C14 Fe2Hf(10-11) slab in P63/mmc, no. 194, half a plane of Fe termination above 2 Fe by r2SCAN meta-GGA → moment within spheres of topmost atoms (Fe) 2.92 μB, moment within spheres of topmost atoms (Hf) 0.54 μB
FeTe2 (iron ditelluride) in Pa-3, no. 205, (110) slab, half a plane of Te termination above FeTe and Te by r2SCAN meta-GGA → moment within spheres of topmost atoms (Fe) 3.29 μB
alpha-MnMoO4-type chromium orthovanadate(110) slab, O termination above O and Cr by r2SCAN+U → moment within spheres of topmost atoms (Cr) 2.26 μB
ScCrF6 in Fm-3m, (110) surface, ending in half a plane of F over ScCrF2 by r2SCAN+U → moment within spheres of topmost atoms (Cr) 2.25 μB
RuSr3LiO6(11-20) slab in R-3c, no. 167, 2 Sr termination above 2 O by r2SCAN meta-GGA → moment within spheres of topmost atoms (Ru) 1.50 μB
gamma-Ti3O5 in C2/c, (001) surface, ending in half a plane of Ti over O, O, Ti and O by r2SCAN meta-GGA → moment within spheres of topmost atoms (Ti) 0.53 μB
nickelblödite (Na2Ni(SO4)2·4H2O), (001) slab, O termination above H by r2SCAN+U → moment within spheres of topmost atoms (Ni) 1.73 μB
Ba3MgRu2O9 in P63/mmc, (10-10) surface, ending in half a plane of Ba2Mg2 over O by r2SCAN meta-GGA → moment within spheres of topmost atoms (Ru) 1.39 μB
Na3CoO3 in P-1, (100) surface, ending in Na over Co by r2SCAN+U → moment within spheres of topmost atoms (Co) 2.68 μB
Al8Mn4Yb(110) slab in I4/mmm, no. 139, half a plane of Mn termination above 2 Al by r2SCAN meta-GGA → moment within spheres of topmost atoms (Mn) 3.87 μB
zircon-type gadolinium orthovanadate(101) slab, Gd termination above 2 O by r2SCAN meta-GGA → moment within spheres of topmost atoms (Gd) 6.82 μB
cubic monostrontium ruthenate(210) slab, half a plane of SrO termination above RuO2 by r2SCAN meta-GGA → moment within spheres of topmost atoms (Ru) 0.89 μB
Fe3B2(100) slab in P4/mbm, no. 127, half a plane of Fe termination above B by r2SCAN meta-GGA → moment within spheres of topmost atoms (Fe) 2.82 μB
MnSc2Se4 in Fd-3m, (110) surface, ending in half a plane of Se over half a plane of Sc, half a plane of Se and MnScSe2 by r2SCAN meta-GGA → moment within spheres of topmost atoms (Mn) 4.25 μB
FeMnSi(10-10) slab in P-62m, no. 189, Mn termination above Si by r2SCAN meta-GGA → moment within spheres of topmost atoms (Mn) 3.58 μB, moment within spheres of topmost atoms (Fe) 2.45 μB
BaFe2P4O14(001) slab in P-1, no. 2, O termination above PO by r2SCAN+U → moment within spheres of topmost atoms (Fe) 3.98 μB
β-manganese(II) tetraborate(110) slab, B termination above O by r2SCAN+U → moment within spheres of topmost atoms (Mn) 4.19 μB
MnNaCs2F6(100) slab in C2/m, no. 12, Cs termination above F and Cs by r2SCAN+U → moment within spheres of topmost atoms (Mn) 3.30 μB
Fe2MoB4(112) slab in Immm, no. 71, B termination above FeB by r2SCAN meta-GGA → moment within spheres of topmost atoms (Fe) 2.40 μB
BiRhGeO6 in P-31c, (0001) surface, ending in half a plane of Bi over 3 O by r2SCAN meta-GGA → moment within spheres of topmost atoms (Rh) 0.71 μB
CoMoP(001) slab in Pnma, no. 62, Mo termination above P by r2SCAN meta-GGA → moment within spheres of topmost atoms (Co) 1.04 μB
CrMnY2O6(010) slab in P21/c, no. 14, 2 O termination above Y, pattern: 1 of 2 that end so by r2SCAN+U → moment within spheres of topmost atoms (Mn) 3.21 μB, moment within spheres of topmost atoms (Cr) 2.32 μB
MoLa3O6(10-11) slab in R-3, no. 148, half a plane of Mo termination above O by r2SCAN+U → moment within spheres of topmost atoms (Mo) 1.25 μB
wurtz-stannite FeCu2SiS4(120) slab, CuS termination above FeS and CuS by r2SCAN meta-GGA → moment within spheres of topmost atoms (Fe) 3.24 μB
RuMnAs(10-10) slab in P-62m, no. 189, Mn termination above As by r2SCAN meta-GGA → moment within spheres of topmost atoms (Mn) 4.02 μB
MnGaSe3 in Pnma, (001) surface, ending in Se over Se and Mn by r2SCAN meta-GGA → moment within spheres of topmost atoms (Mn) 3.93 μB
iron(III) phosphate-II(010) slab, half a plane of Fe termination above 2 O by r2SCAN+U → moment within spheres of topmost atoms (Fe) 3.83 μB
V4O9(100) slab in Pnma, no. 62, O termination above V, O and O by r2SCAN meta-GGA → moment within spheres of topmost atoms (V) 0.22 μB
FeZnF4(010) slab in Cmmm, no. 65, F termination above ZnFeF2 by r2SCAN+U → moment within spheres of topmost atoms (Fe) 3.42 μB
VMnBiO5(113) slab in P-1, no. 2, Bi0.5O (out of VMnBiO5) termination above half a plane of VMnBiO5, Bi0.5MnVO4 (out of VMnBiO5) and VMnBiO5 by r2SCAN+U → moment within spheres of topmost atoms (Mn) 4.12 μB
SnMnZnF6(10-10) slab in P-31c, no. 163, Zn (out of ZnMn) termination above half a plane of F, half a plane of F, Mn (out of ZnMn) and Sn2F4 by r2SCAN+U → moment within spheres of topmost atoms (Mn) 4.25 μB
NaNpO5C(010) slab in Pmn21, no. 31, NaO2 termination above O by r2SCAN meta-GGA → moment within spheres of topmost atoms (Np) 1.52 μB